Computed values

Calculations on monoclinic PbMg2SeTe2 [Cm, #8] with PBEsol yield a formation energy of -0.68 eV/atom.
With HSE06, we obtain for Li4Ge4AsP3 [R3m] a formation energy of -0.34 eV/atom.
Calculations on Nb3Rh [P4/mmm] with LDA yield a formation energy of -0.23 eV/atom.
Calculations on stannite Cu2CdSnS4 [I-42m] with r2SCAN yield a formation energy of -0.55 eV/atom.
With r2SCAN, we obtain for triclinic In4GaAlP2As4 [P1, #1] a formation energy of -0.43 eV/atom.
Calculations on monoclinic Rb2LuScS4 [P2/m, #10] with MACE-MPA-0 (machine-learned potential) yield a formation energy of -1.78 eV/atom.
With PBEsol+D3, we obtain for tetragonal Ga4PAs2Sb [P-42m, #111] (remark: doubtful: it includes the strain energy of another functional's geometry) a formation energy of -0.25 eV/atom.
Calculations on orthorhombic Hf3GaN2 [Immm, #71] with HSE06 yield a formation energy of -1.01 eV/atom.